DFT-PBEsol gives CdPb2Sn3Te5Se (P1) a lattice constant a of 4.401 Å, a lattice constant b of 8.758 Å, a lattice constant c of 9.870 Å, a density of 7.341 g/cm³, a mean distance to the nearest neighbour of 3.025 Å and a mean distance from Se to its 6 nearest neighbours of 3.015 Å. DFT-PBEsol predicts that a vanadium-on-Mo substitution in MoCo4Pt (F-43m, #216) (substitution level 1/4) (remark: doubtful) has a lattice constant a of 6.525 Å, a mean distance from the doped site to its 16 nearest neighbours of 2.729 Å and a change in volume per atom of 0.049 %. DFT-r2SCAN predicts that the point defect W(Pt) in fluorite-type PtIn2 (substitution level 1/8) has a lattice constant a of 6.424 Å, a mean distance from the doped site to its 8 nearest neighbours of 2.786 Å and a change in volume per atom of 0.953 %. DFT-r2SCAN predicts that Ca3Pt6B2Si (C2/m, #12) has a lattice constant a of 9.601 Å, a lattice constant b of 5.543 Å and a lattice constant c of 7.913 Å. DFT-r2SCAN predicts that Re substituting for Hf in AlB2-type HfB2 (P6/mmm) (1 in 8) has a lattice constant a of 3.119 Å, a lattice constant c of 3.440 Å, a mean distance from the doped site to its 12 nearest neighbours of 2.477 Å and a change in volume per atom of -1.989 %. DFT-PBEsol predicts that Sn substituting for Sb in La6RhSb2 (P31m) (1 in 6) has a lattice constant a of 8.610 Å, a lattice constant c of 4.132 Å, a mean distance from the doped site to its 9 nearest neighbours of 3.336 Å and a change in volume per atom of 0.254 %. DFT-PBEsol gives the point defect Hf(W) in Fe2W (P63/mmc, #194) (8.33% Hf doping) (remark: doubtful) a lattice constant a of 4.632 Å, a lattice constant c of 7.673 Å, a mean distance from the doped site to its 16 nearest neighbours of 2.789 Å and a change in volume per atom of 0.952 %. DFT-r2SCAN gives the point defect Pt(Al) (next to 6 Al and 8 Ru) in Ru2Al3 (I4/mmm, #139) (16.7% Pt doping) a lattice constant a of 3.094 Å, a lattice constant c of 14.44 Å, a mean distance from the doped site to its 14 nearest neighbours of 2.828 Å and a change in volume per atom of 2.224 %. DFT-r2SCAN gives InCrO3 (R-3) a lattice constant a of 5.237 Å and a lattice constant c of 14.13 Å. r2SCAN+rVV10 gives Sb8Te3 (C2/m, #12) a lattice constant a of 7.476 Å, a lattice constant b of 4.325 Å, a lattice constant c of 21.70 Å, a density of 6.462 g/cm³, a mean distance to the nearest neighbour of 2.979 Å and a mean distance from Te to its 3 nearest neighbours of 3.067 Å. DFT-r2SCAN gives the point defect Sn(Ti) in titanium monosulfide (TiS) (P-6m2, #187) (substitution level 1/18) a lattice constant a of 3.286 Å, a lattice constant c of 3.253 Å, a mean distance from the doped site to its 6 nearest neighbours of 2.649 Å and a change in volume per atom of 2.552 %. DFT-r2SCAN gives the point defect Al(Sn) (site 2 of 3) in Ir5Sn7 (I4mm, #107) (substitution level 1/21) a lattice constant a of 8.557 Å, a lattice constant c of 6.477 Å, a mean distance from the doped site to its 10 nearest neighbours of 2.927 Å and a change in volume per atom of -0.860 %.